{"compound": "monoclinic HfO2", "space_group": "No. 14", "system": "W on the Hf site neighboring Lu on the Hf site, charge -1, spin 1, about C1 symmetry", "method": "PBEsol on HSE06 geometries", "integrated spin density summed over all Hf sites [electrons]": 0.13, "integrated spin density summed over all Lu sites [electrons]": 0.00, "integrated spin density summed over all O sites [electrons]": 0.51, "integrated spin density summed over all W sites [electrons]": 1.37}